Simulation summary

Within HSE06+D3(BJ), C6H8N2O2 (P21/c) (under 6 GPa) is found to have a calculated band gap of 2.92 eV.
Within PBEsol+DMFT, HfV2C2 (Immm) is found to have a largest lasting moment of a d shell in the paramagnet of 0.097 μB, a largest instantaneous moment of a d shell of 1.747 μB and a mass enhancement of the quasiparticles of 1.161.
Within HSE06, TaRhNi4 (F-43m) ((111) plane strained biaxially by -1%) is found to have a volume of 11.7 Å³/atom.
Fe2GaC (P63/mmc) was studied in SCAN (remark: not the ground state), where its net moment equals 0.77 μB/atom.
ScTa2Ga4 (I4/mmm) ((001) plane strained biaxially by +0.75%) was studied in PBEsol, where its density of states within about 0.2 eV of the Fermi level equals 0.398 states/eV per atom, its energy relative to the unstrained cell equals 1.640 meV/atom and its mean in-plane stress, positive in tension equals 2.117 GPa.
Within HSE12s, Mn4Pd3Ni (I4/mmm) (using the Mn4Co3Ni cell parameters) is found to have a density of states within about 0.2 eV of the Fermi level of 0.251 states/eV per atom, a spin polarisation near the Fermi level of -17.32 % and a largest spin moment on one atom of 4.169 μB.
Within HSE06, sodium monouranate (Cmmm) is found to have a calculated band gap of 4.07 eV.
Mn6GaGe (P4/mmm) ((100) plane strained biaxially by +2%) was studied in HSEsol (remark: doubtful), where its energy relative to the unstrained cell equals 5.106 meV/atom and its mean in-plane stress, positive in tension equals 2.505 GPa.
Within r2SCAN, Ga2SiO5 (Pnma) is found to have a volume of 11.3 Å³/atom.
A15-type V3Ge was studied in LDA+SOC, where its density of states within about 0.2 eV of the Fermi level equals 1.607 states/eV per atom.
y-yttrium disilicate (+2% biaxial (001) strain at constant perpendicular cell length) was studied in r2SCAN (remark: doubtful), where its hole mass (harmonic mean over directions) equals 5.297 m_e.
Mo4Cr3WMn4Ga4 (P-43m) was studied in PBEsol, where its energy of formation equals 0.04 eV/atom.